Formula & Symmetry & Functional & Bulk elastic modulus [GPa] \\
\hline
Sb2 Sc1 Y1 & R$\bar{3}$m, no. 166 & PET-OMAD-S (machine-learned potential) & 65 \\